DFT results

At the r²SCAN+rVV10 with HSE06 band edges level, NaBr (100) [Fm-3m]/SrO (100) [Fm-3m] shows a valence offset (film less substrate) of -1.43 eV and a conduction offset (film less substrate) of -0.863 eV.
According to r²SCAN+rVV10 with HSE06 band edges, La2Zr2O7 (110) [Fd-3m]/BaSrTi2O6 (100) [I4mm] [perovskite (110)] has a valence offset (film less substrate) of 0.0775 eV and a conduction offset (film less substrate) of 2.32 eV.
According to r²SCAN+rVV10 with HSE06 band edges, ZrMo2O8 (11-1) [C2/c]/Sr3SiO5 (110) [P4/ncc] has a valence offset (film less substrate) of -2.42 eV and a conduction offset (film less substrate) of -3.71 eV.
According to r²SCAN+rVV10 with HSE06 band edges, Si (110) [Fd-3m]/La3TaO7 (001) [Cmcm] has a valence offset (film less substrate) of 3.29 eV and a conduction offset (film less substrate) of -0.522 eV.
According to r²SCAN+rVV10 with HSE06 band edges, F-43m BeS(110) on I-42d SiO2(110) has a valence offset (film less substrate) of 2.46 eV and a conduction offset (film less substrate) of -1.29 eV.
According to r²SCAN+rVV10 with HSE06 band edges, ZrO2 (001) [P42/nmc]/Rb2CaH4 (001) [I4/mmm] has a valence offset (film less substrate) of -2.82 eV and a conduction offset (film less substrate) of -1.56 eV.
According to r²SCAN+rVV10 with HSE06 band edges, CaF2 (111) [Fm-3m]/SrZnO2 (100) [Pnma], coincidence cell 2 has a valence offset (film less substrate) of -4.68 eV and a conduction offset (film less substrate) of 0.957 eV.
According to r²SCAN+rVV10 with HSE06 band edges, NaBr (100) [Fm-3m]/CuAlO2 (01-12) [R-3m] has a valence offset (film less substrate) of -1.38 eV and a conduction offset (film less substrate) of 0.457 eV.
At the r²SCAN+rVV10 with HSE06 band edges level, GeO2 (10-10) [P3121]/ScAlN2 (100) [Pmc21] [wurtzite (11-20)] shows a valence offset (film less substrate) of -2.07 eV and a conduction offset (film less substrate) of -0.843 eV.
At the r²SCAN+rVV10 with HSE06 band edges level, RbLaS2 (10-14) [R-3m]/Zn2SnO4 (100) [Imma] [spinel (110)] shows a valence offset (film less substrate) of 2.16 eV and a conduction offset (film less substrate) of 2.78 eV.
According to r²SCAN+rVV10 with HSE06 band edges, CaWO4 (101) [I41/a]/ScAlN2 (010) [Pmc21] [wurtzite (10-10)] has a valence offset (film less substrate) of -3.34 eV and a conduction offset (film less substrate) of -1.97 eV.
According to r²SCAN+rVV10 with HSE06 band edges, BaF2 (111) [Fm-3m]/SnSe2 (0001) [P-3m1] has a valence offset (film less substrate) of -2.56 eV and a conduction offset (film less substrate) of 5.01 eV.
At the r²SCAN+rVV10 with HSE06 band edges level, NaCl (100) [Fm-3m]/SiS2 (010) [Ibam], coincidence cell 3 shows a valence offset (film less substrate) of -0.609 eV and a conduction offset (film less substrate) of 2.20 eV.
According to r²SCAN+rVV10 with HSE06 band edges, SrF2 (110) [Fm-3m]/CaIn2P2 (10-10) [P63/mmc], coincidence cell 2 has a valence offset (film less substrate) of -6.84 eV and a conduction offset (film less substrate) of 1.09 eV.
According to r²SCAN+rVV10 with HSE06 band edges, CaI2 (0001) [P-3m1]/InS (010) [Pnnm] has a valence offset (film less substrate) of -0.197 eV and a conduction offset (film less substrate) of 2.19 eV.
At the r²SCAN+rVV10 with HSE06 band edges level, Fm-3m AgBr(110) on P21/c HfO2(10-1) shows a valence offset (film less substrate) of 1.28 eV and a conduction offset (film less substrate) of -2.44 eV.
At the r²SCAN+rVV10 with HSE06 band edges level, NaBr (100) [Fm-3m]/InSe (0001) [P63/mmc] shows a valence offset (film less substrate) of -1.15 eV and a conduction offset (film less substrate) of 3.07 eV.
According to r²SCAN+rVV10 with HSE06 band edges, CdTe (110) [F-43m]/Ag2SiS3 (001) [P21/c], coincidence cell 2 has a valence offset (film less substrate) of 0.265 eV and a conduction offset (film less substrate) of -0.952 eV.
According to r²SCAN+rVV10 with HSE06 band edges, SrF2 (110) [Fm-3m]/ZnSe (110) [F-43m] has a valence offset (film less substrate) of -4.78 eV and a conduction offset (film less substrate) of 1.95 eV.
According to r²SCAN+rVV10 with HSE06 band edges, SrS (100) [Fm-3m]/BaZrO3 (100) [Pm-3m] has a valence offset (film less substrate) of 1.85 eV and a conduction offset (film less substrate) of 0.588 eV.
At the r²SCAN+rVV10 with HSE06 band edges level, Ga3PO7 (11-20) [R3m]/4H SiC (10-10) shows a valence offset (film less substrate) of -3.27 eV and a conduction offset (film less substrate) of -0.944 eV.
According to r²SCAN+rVV10 with HSE06 band edges, C2/c PrNbO4(110) on I4/mmm BaO2(001) (remark: 4f levels left out) has a valence offset (film less substrate) of -0.864 eV and a conduction offset (film less substrate) of 0.518 eV.
At the r²SCAN+rVV10 with HSE06 band edges level, C (110) [Fd-3m]/CuAlTe2 (110) [I-42d] shows a valence offset (film less substrate) of -0.246 eV and a conduction offset (film less substrate) of 2.95 eV.
According to r²SCAN+rVV10 with HSE06 band edges, CaTiO3 (001) [Pnma]/GaP (110) [F-43m] has a valence offset (film less substrate) of -3.41 eV and a conduction offset (film less substrate) of -1.70 eV.
At the r²SCAN+rVV10 with HSE06 band edges level, La2SiO5 (010) [P21/c]/RbYS2 (10-14) [R-3m] shows a valence offset (film less substrate) of -1.89 eV and a conduction offset (film less substrate) of 1.13 eV.
At the r²SCAN+rVV10 with HSE06 band edges level, CaO (100) [Fm-3m]/HoN (100) [Fm-3m] (remark: 4f levels left out) shows a valence offset (film less substrate) of -2.72 eV and a conduction offset (film less substrate) of 1.76 eV.
At the r²SCAN+rVV10 with HSE06 band edges level, P4/nmm BiOCl(001) on R-3m MgAl2Se4(0001) shows a valence offset (film less substrate) of -2.87 eV and a conduction offset (film less substrate) of -1.46 eV.
At the r²SCAN+rVV10 with HSE06 band edges level, MgF2 (110) [P42/mnm]/Zn2SnO4 (100) [Imma] [spinel (110)], coincidence cell 2 shows a valence offset (film less substrate) of -3.86 eV and a conduction offset (film less substrate) of 2.96 eV.
According to r²SCAN+rVV10 with HSE06 band edges, NaHoS2 (10-14) [R-3m]/AlAs (100) [F-43m] (remark: 4f levels left out) has a valence offset (film less substrate) of -1.80 eV and a conduction offset (film less substrate) of -0.674 eV.
According to r²SCAN+rVV10 with HSE06 band edges, BaS (100) [Fm-3m]/ScAuSn (110) [F-43m], coincidence cell 2 has a valence offset (film less substrate) of -2.91 eV and a conduction offset (film less substrate) of 0.00384 eV.
According to r²SCAN+rVV10 with HSE06 band edges, AlN (10-10) [P63mc]/TeO2 (101) [P41212] has a valence offset (film less substrate) of 0.395 eV and a conduction offset (film less substrate) of 1.91 eV.
At the r²SCAN+rVV10 with HSE06 band edges level, SrF2 (110) [Fm-3m]/CsPbCl3 (100) [Pm-3m], coincidence cell 2 shows a valence offset (film less substrate) of -4.73 eV and a conduction offset (film less substrate) of 2.79 eV.